{"formula": "quartz (SiO2)", "sg": "P3221", "case": "fluorine interstitial, net spin 0 μB at charge +1 and 1 μB at charge 0, in a metastable form at charge 0", "xc": "DD-r2SCAN", "remark": "the same atoms are lower as another defect", "offset ΔQ of the potential energy curve minima for charge states +1 and 0 [amu^½ Å]": 3.46, "max. atomic displacement, +1/0 [angstrom]": 0.34}
{"formula": "In-Ga-O in the amorphous phase (In:Ga at. ratio 1:1)", "case": "In atom (bonded to 5 O; 3.94 Å from the defect) at interstitial H (charge -1; as H on metal; nearest metals Ga at 1.6 Å, In at 2.0 Å, Ga at 2.7 Å, In at 2.7 Å and Ga at 3.3 Å)", "xc": "HSE06 on r2SCAN geometries", "remark": "such values missed their lab check, which had only other elements; a learned potential made the glass; usually not the lowest form at this charge", "nuclear quadrupole interaction constant C_Q(¹¹⁵In) [MHz]": -255}
{"formula": "clean (100) surface of cubic TaN after uptake of 15.6 O atoms/nm²", "case": "removal of one surface atom as TaO2(g), 0.77 nm² cell", "xc": "RPBE//r2SCAN+rVV10", "remark": "not checked against measurements; a rebuilt layer, which a real surface needn't reach; an upper bound; r2SCAN+rVV10's magnetism here may be an artefact; the slab may be too thin; the starting surface has a lower form", "energy cost of removal at the easiest site found, with any ligands abstracted from the surface [eV]": 5.73}
{"formula": "the sublimation 1/2 Zn2(C9H18NO)2(Et)2(s) → ZnC11H23NO(g) (C9H18NO has SMILES CC1(C)CCCC(C)(C)N1[O-])", "case": "molecular crystal, space group P-1, 1 formula unit per primitive cell, an ordered model of a disordered crystal", "xc": "PBE0-D4//rev-vdW-DF2", "remark": "the same calculation in rev-vdW-DF2 missed its lab check on differences between like compounds", "sublimation energy excluding zero-point and thermal contributions [kJ mol⁻¹]": 122.4, "subl. enthalpy (298 K) [kJ mol⁻¹]": 119.1}
{"formula": "AlN", "case": "germanium–vacancy defect pair (Ge(Al)–Vac(N)), charge -1, spin 1/2, about Cs symmetry, nucleus: Al with 4 N at 1.86 to 1.90 Å, 5.27 Å from the atom with the most spin, mean of 2 alike", "xc": "DD-PBE0 on HSE06 geometries", "remark": "this charge is never the stable one; the sign means little, as η is near 1", "²⁷Al quadrupolar coupling constant [MHz]": 2.28}
{"formula": "cubic PbS", "sg": "Fm-3m", "case": "cleavage along the (111) plane", "xc": "DFT (r2SCAN)", "remark": "this method missed its lab check; may depend on the slab's thickness; leaves out plastic flow and lattice trapping", "mode I critical stress intensity factor from the Griffith criterion, minimized over crack-front directions [MPa m^0.5]": 0.247, "mode I critical stress intensity factor from the Griffith criterion, maximized over crack-front directions [MPa m^0.5]": 0.25}
{"formula": "Zr(NMe2)4 adsorbed on GaN(0001), with OH on three in four of the top Ga atoms and H2O on the rest", "case": "coverage 0.95 per nm², reacted: ZrC8H26N4 (with H2 from the surface, on O)", "xc": "HSE06-D3//r2SCAN+rVV10", "remark": "not checked against measurements; the slab has an unscreened polarization field; the surface is metastable, as it has a lower form; other products may be lower", "reaction energy for chemisorption from the gas, with reaction at the surface (negative = exothermic) [eV]": -3.17}
{"formula": "Si-doped polar orthorhombic Hf0.75Zr0.25O2 (Pca2₁) with Si on 3.12% of cation sites", "case": "stress-free, one quasi-random Hf23Zr8SiO64 cell, uniform polarization reversal with oxygen crossing the cation planes, through Pbcm", "xc": "DFT (r2SCAN)", "remark": "the same calculation in r2SCAN+rVV10 missed its lab check; real films switch at far lower fields", "intrinsic coercive field from the maximum slope of the switching path, forward [MV/cm]": 19.8, "intrinsic coercive field for backward switching, from the steepest slope of the energy path [MV/cm]": 20.0}